Computed values

[MACE-MPA-0 (machine-learned potential)] Mn2CdHgS3Se in Pm (remark: not the ground state): formation energy per atom = -0.47 eV per atom
[HSE] KInS in P21/m: formation energy per atom = -0.78 eV per atom
[r²SCAN] LaLuSi2O7 in C2 (remark: without LO-TO splitting): highest optical phonon frequency at Γ = 992 cm-1
[rev-vdW-DF2] ordered In0.5Al0.5P0.5Sb0.5 in Pm: V/N = 27.5 A^3/atom
[BEEF-vdW] Ni2In in Fd-3m: calculated band gap = 0.00 eV
[r²SCAN] SrNiAuZn in R3m: lowest q = 0 optical phonon frequency ν_opt (minus sign if imaginary) = 72.59 cm-1
[r²SCAN+D3(BJ)] 3R-MoSe2 in R3m, +1.5% uniaxial strain along [1-100], other dimensions held: lowest q = 0 optical phonon frequency ν_opt (minus sign if imaginary) = 169.1 cm-1
[PET-OMat-S (machine-learned potential)] AgNiSn in P42/mmc (remark: without LO-TO splitting): highest optical phonon frequency at Γ = 235 cm-1
[r²SCAN] MoSi2-type AlAu2: lowest q = 0 optical phonon frequency ν_opt (minus sign if imaginary) = 86.76 cm-1
[r²SCAN] Rb2HCl in P4/mmm: Hill shear modulus = 8.35 GPa, isotropic Young's modulus in the Voigt–Reuss–Hill (VRH) scheme = 21.11 GPa, highest zone-center phonon frequency of the computed cell = 432.3 cm-1, RbCl–RbH mixing energy (Fm-3m endmembers as reference) = 26.82 meV per atom, ν_VRH = 0.264, longitudinal sound speed in the polycrystalline material = 3.177 km s⁻¹
[r²SCAN] ordered CaSe0.75Te0.25 in I4/mmm: theoretical density = 3.921 g/cc, average nearest-neighbour interatomic distance = 2.981 Å, a = 6.065 Å, c-axis length = 12.08 Å, average nearest-neighbor distance at the 6-coordinate Ca site = 3.029 Å
[r²SCAN+D3(BJ)] Al4P2AsSb in Amm2, +0.75% biaxial strain in the (001) plane: calculated band gap = 0.86 eV
[HSE03] MnPt5 in Cmmm: V/N = 15.1 A^3/atom
[GGA-PBEsol] In3Al2N3P2 in R3m: formation energy per atom = -0.26 eV per atom
[AM05] LiYNiSi in F-43m, in the LiYPdSi lattice: lowest q = 0 optical phonon frequency ν_opt (minus sign if imaginary) = 133.6 cm-1
[TASK] CsRbCd2As2 in P-3m1: calculated band gap = 0.75 eV